Computed values

## an O vacancy with added Cl near the interface of orthorhombic HfO2(100) on amorphous SiO2, 0.3 Å into the orthorhombic HfO2 from interface 1
HISS results
remark: one site in one model; a metastable level in HSE06; includes a wider rearrangement of the stack; the same calculation in HSE06 missed its lab check
E(+2/+1) − E_v, orthorhombic HfO2: 1.10 eV
E(+1/0) − E_v, orthorhombic HfO2: 5.88 eV
E(0/-1) − E_v, orthorhombic HfO2: 4.46 eV

## H interstitial defect in the vicinity of the orthorhombic HfO2(100)/a-Al2O3 interface, 1.5 Å into the orthorhombic HfO2 from interface 1, bonded to 1 Hf + 1 O at charge +1, bonded to 2 Hf at charge -1
r2SCAN results
remark: one site in one model; the same calculation in HSE06 missed its lab check
E(+1/-1) − E_v, orthorhombic HfO2: 3.18 eV